Calculated properties

| formula | system | method | remark | ¹⁷O NMR quadrupolar coupling parameter C_Q [MHz] |
|---|---|---|---|---|
| a-InGaZnO₄ model prepared by cooling at 270 K/ps | O atom (bonded to 2 Ga and 1 Zn; 3.09 Å from the defect) at interstitial H (charge -1; as H on metal; nearest metals Ga at 1.5 Å, Zn at 2.5 Å, In at 2.6 Å, Zn at 2.9 Å and In at 3.3 Å) | HSE06 on r²SCAN geometries | such values missed their lab check; a learned potential made the glass; usually not the lowest form at this charge | 5.78 |